Calculated properties

SOGGA predicts that stannite copper cadmium germanium selenide (I-42m) (under biaxial strain of -4.5% in the (100) plane) has a calculated band gap of 0.00 eV. In experiments on unstrained Cu2CdGeSe4 (stannite, I-42m), the band gap is 1.29 eV (300 K, indirect).
r2SCAN+rVV10 gives W2S3Se (Cm) (+2.4% biaxial strain in the (100) plane, other dimensions held) a hole mass (harmonic mean over directions) of 0.631 m_e.
r2SCAN+rVV10 gives monoclinic PtSe₆TaTi (Cm) a lattice constant a of 13.60 Å, a lattice constant b of 3.597 Å, a lattice constant c of 8.715 Å, a density of 7.333 g/cm³, a mean distance to the nearest neighbour of 2.522 Å and a β of the conventional cell of 107.5 °.
r2SCAN gives Co4Pd3Ir (Immm) a volume of 13.0 Å³/atom.
SCAN0 predicts that rhombohedral BaI₆K₂Sn (R3) has a calculated smallest direct gap of 4.516 eV.
MS2 predicts that trigonal Ge₃NiPt₂Zr₃ (P3m1) (remark: doubtful: it includes the strain energy of another functional's geometry) has a formation energy of -0.96 eV/atom.
rev-vdW-DF2 gives trigonal HfPt₂Se₃Te₃ (P3m1) a density of states within about 0.2 eV of the Fermi level of 0.283 states/eV per atom.
r2SCAN predicts that trigonal Hg₂MgTe₆Zn₃ (P3m1) has a mean electron effective mass of 0.07 m_e.
r2SCAN gives tetragonal Cl₆KRbTi (I-4) (cell parameters taken from RbKZrCl₆) a mean distance to the nearest neighbour of 2.593 Å and a mean distance from the Ti site to its 6 nearest neighbours of 2.356 Å.
HSE06 predicts that monoclinic Ge₅Ni₂Pt₃Ti₅ (C2) has a calculated smallest direct gap of 1.273 eV.
SOGGA predicts that tetragonal AuPd₆Pt (P4/mmm) has a volume of 14.7 Å³/atom.
DD-RSH-CAM predicts that cubic Ba₂GaNbO₆ (Fm-3m) has a calculated band gap of 5.92 eV.
WC gives Mn3PtPd2 (P4/mmm) (remark: not the ground state) a calculated band gap of 0.00 eV.
r2SCAN gives IrCo5 (C2/m) (remark: doubtful: it includes the strain energy of another functional's geometry) a formation energy of 0.03 eV/atom.
rev-vdW-DF2+SOC gives tetragonal Fe₃MnS₄ (P-42m) (cell parameters taken from MnFe₃Se₄) a net magnetic moment of 0.15 μB/atom.
r2SCAN+rVV10 gives TiHf2S2Se4 (P3m1) (at 0.5 GPa) an elastic constant C33 of 45.63 GPa, an elastic constant C44 of 13.50 GPa and a Poisson's ratio (Hill average) of 0.223.
GW (G0W0@r2SCAN) predicts that triclinic S₄SnTe (P-1) (under biaxial strain of +0.5% in the (100) plane) has a calculated band gap of 1.50 eV.
PET-OMat-S (machine-learned potential) gives tetragonal NiV (P4/nmm) a shear modulus (Hill average) of 66.22 GPa, a Young's modulus (Hill average) of 178.8 GPa, an elastic constant C11 of 245.6 GPa, an elastic constant C12 of 207.1 GPa, an elastic constant C13 of 145.8 GPa and an elastic constant C33 of 297.8 GPa.
PET-OMAD-S+D3(BJ) (machine-learned potential) gives BiGaSeO6 (P312) (on the lattice of BiGaTeO6) an elastic constant C44 of 56.19 GPa, a Poisson's ratio (Hill average) of 0.265, a longitudinal speed of sound in a polycrystal of 5.157 km/s, a transverse speed of sound in a polycrystal of 2.916 km/s and an elastic Debye temperature of 411.8 K.
HSEsol predicts that orthorhombic InTa₇ (Cmmm) has a calculated band gap of 0.00 eV.
PBEsol+D4 gives triclinic KLi₄Rb₃Te₄ (P-1) (remark: doubtful) a hole mass (harmonic mean over directions) of 0.737 m_e.
r2SCAN+rVV10 gives monoclinic Co₂Pb₂Ti₃Zr (Pm) a volume of 18.2 Å³/atom.
LDA predicts that tetragonal Al₂Co₃Nb (P4/mmm) (remark: doubtful: it includes the strain energy of another functional's geometry) has a formation energy of -0.51 eV/atom.
r2SCAN gives VCrMnGe (F-43m) (remark: doubtful) an elastic constant C12 of 152.0 GPa, an elastic constant C44 of 131.2 GPa, a largest spin moment on one atom of 1.854 μB, a Poisson's ratio (Hill average) of 0.288, a longitudinal speed of sound in a polycrystal of 6.383 km/s and a transverse speed of sound in a polycrystal of 3.483 km/s.